Calculated properties

Calculations on trigonal LaSi3O2 (P-3m1) with DFT (r2SCAN) yield a net magnetic moment μ of 0.00 μB per atom.